r2SCAN meta-GGA predicts that triclinic CdIn$_3$AsTe$_4$ [P1, no. 1] has an E$_{form}$ of -0.48 eV per atom.
r2SCAN meta-GGA gives orthorhombic BaMg$_2$S$_3$ [Immm, no. 71] an E$_{form}$ of -1.90 eV per atom.
r2SCAN meta-GGA gives tetragonal CsPb$_{12}$ [I4/mmm, no. 139] an E$_{form}$ of -0.06 eV per atom.
r2SCAN meta-GGA predicts that SrCuF4 [I4/mcm] has an E$_{form}$ of -3.06 eV per atom.
r2SCAN meta-GGA predicts that CaAl2O4 [P21/c] has an E$_{form}$ of -3.32 eV per atom. As measured, CaAl2O4 (P21/c) has a formation enthalpy of -2323 kJ/mol (298 K).
HSE06 hybrid DFT gives orthorhombic BaLaAlO$_4$ [P2$_1$2$_1$2$_1$, no. 19] an E$_{form}$ of -3.23 eV per atom.
r2SCAN meta-GGA predicts that ZnAl2SnP4 [I-42m] has an E$_{form}$ of -0.51 eV per atom.
r2SCAN meta-GGA gives rhombohedral AlSe [R3m, no. 160] an E$_{form}$ of -0.84 eV per atom.
r2SCAN meta-GGA gives La4Mg [I4/m] an E$_{form}$ of -0.03 eV per atom.
DFT (PBEsol) gives D019 Ti$_3$In an E$_{form}$ of -0.16 eV per atom.
r2SCAN meta-GGA gives V$_4$AlC$_3$ MAX phase an E$_{form}$ of -0.61 eV per atom.
r2SCAN meta-GGA predicts that trigonal TcFe$_5$ [P$\bar{3}$m1, no. 164] has an E$_{form}$ of 0.06 eV per atom.
HSE06+D3 predicts that rhombohedral ZnInSbSe [R3m, no. 160] has an E$_{form}$ of -0.35 eV per atom.
HSE06 hybrid DFT gives monoclinic Mg$_2$AuInS$_4$ [Cm, no. 8] an E$_{form}$ of -0.96 eV per atom.
r2SCAN meta-GGA predicts that orthorhombic FeCo$_2$Sn$_3$ [Pmma, no. 51] has an E$_{form}$ of 0.07 eV per atom.
r2SCAN meta-GGA predicts that rhombohedral Hf$_2$ZrN$_2$ [R$\bar{3}$m, no. 166] has an E$_{form}$ of -1.61 eV per atom.
HSE06 hybrid DFT predicts that trigonal Y$_2$O$_2$Se [P$\bar{3}$m1, no. 164] has an E$_{form}$ of -3.29 eV per atom.
revTPSS gives cubic YHg [Pm$\bar{3}$m, no. 221] an E$_{form}$ of -0.61 eV per atom.
r2SCAN meta-GGA gives hexagonal Ba$_3$Sr$_3$Sb$_2$N$_2$ [P6$_3$/mmc, no. 194] an E$_{form}$ of -1.10 eV per atom.
HSE06 hybrid DFT predicts that Zr2SnO5 [Cmmm] has an E$_{form}$ of -2.75 eV per atom.
r2SCAN meta-GGA predicts that hexagonal ScPtSn [P$\bar{6}$2c, no. 190] has an E$_{form}$ of -1.08 eV per atom.
r2SCANh predicts that tetragonal PbZrO$_4$ [I4$_1$/a, no. 88] has an E$_{form}$ of -2.31 eV per atom.
r2SCAN meta-GGA gives orthorhombic Th$_2$Hg$_3$Sn$_3$ [Pmmm, no. 47] an E$_{form}$ of -0.40 eV per atom.
r2SCAN meta-GGA gives six-layer hexagonal BaRuO$_3$ an E$_{form}$ of -2.04 eV per atom.
r2SCAN meta-GGA predicts that Gd3MgO [Pm-3m] has an E$_{form}$ of -1.25 eV per atom.
r2SCAN+rVV10 predicts that stephanite (Ag$_5$SbS$_4$) has an E$_{form}$ of -0.17 eV per atom.
r2SCAN+rVV10 predicts that orthorhombic Cu$_2$ZnGeSe$_2$S$_2$ [Pmn2$_1$, no. 31] has an E$_{form}$ of -0.49 eV per atom.
r2SCAN+rVV10 predicts that cubic AuGeTe [P2$_1$3, no. 198] has an E$_{form}$ of -0.04 eV per atom.
r2SCAN meta-GGA predicts that orthorhombic BiMnS$_2$Cl [Pnma, no. 62] has an E$_{form}$ of -0.94 eV per atom.
r2SCAN meta-GGA predicts that Y4Ni13C4 [Cmmm] has an E$_{form}$ of -0.33 eV per atom.
r2SCAN meta-GGA gives tetragonal AgCuCdSnSe$_4$ [I$\bar{4}$, no. 82] an E$_{form}$ of -0.42 eV per atom.
DFT (PBEsol) gives orthorhombic Sc$_4$ZnS$_2$ [Cmcm, no. 63] an E$_{form}$ of -1.28 eV per atom.